Calculated properties

r2SCAN+rVV10 gives the polar Pca2₁ phase of HfO₂ with 6.25 cat.% Mg and compensating vacancies on 3.12% of O sites (coherent with the (111) plane of the polar phase at +2% biaxial strain, in its own most stable orientation, one SQS supercell (Hf₃₀Mg₂O₆₂)) a volume per cation site of 33.61 Å³ and a mean in-plane stress (positive if tensile) of 5.5 GPa.
PBEsol on r2SCAN geometries gives an additional Rh atom in BPSG containing three B and two P atoms for every 14 Si atoms (charge state +1, averaged over cells) (remark: not checked against measurements; the glass is a bond-switching model) a barrier to migrate 10 Å from its lowest site of 1.53 eV.